Computed values

When the band of the Al-O stretch of OH bonded to Al and Hf (mixed with the Hf-O stretch of OH bonded to Al and Hf; Hf-O stretch of OH bonded to Hf and Si; one mode per cell) at the reacting site after the step Hf-O-H* + AlMe3 → Hf-O-AlMe2* + CH4 (earlier: HfCl4 binds at O-H and loses Cl as HCl, then H2O replaces the grafted group's Cl with OH, releasing HCl (three times)) on SiO₂(101) (α-cristobalite, 4.9 single silanols/nm²) (1.6 nm² cell) is calculated with GGA-PBEsol (remark: the product may have lower forms), the average length of the stretching bonds is 1.913 Å.

We ran rev-vdW-DF2 on the band of the C-C stretch of CH2 bonded to C and Si (mixed with the rock of CH3 bonded to C; wag of CH2 bonded to C and Si; the higher in wavenumber of 2 such; one mode per cell) at the reacting site after the step Si-H* + Si(nPr)Cl3 → Si-Si(nPr)Cl2* + HCl on dimerized Si(100) slab (2×1 reconstruction, one terminal H per dimer atom) (1.2 nm² cell) (remark: the product may have lower forms) and found that its average length of the stretching bonds is 1.536 Å.

When the band of the antisymmetric W-Cl stretch of Cl bonded to Mo and W (one mode per cell) at the reacting site after the step WCl5 → WCl4* + Cl* on Mo(110) (clean) (1.1 nm² cell) is calculated with rev-vdW-DF2 (remark: the product may have lower forms), the average length of the stretching bonds is 2.400 Å.

We ran GGA-PBEsol on the band of the O-H stretch of weakly hydrogen-bonded OH bonded to two Zn (one mode per cell) at the reacting site before the step O-H* + O-SiH3* → (O)2SiH2* + H2 (earlier: SiH3(NiPr2) binds at O-H and loses NiPr2 as HNiPr2) on a-InGaZnO₄ surface at a coverage of 6.9 OH/nm² (1.2 nm² cell) (remark: one small patch, and a learned potential made the glass) and found that its average length of the stretching bonds is 0.985 Å.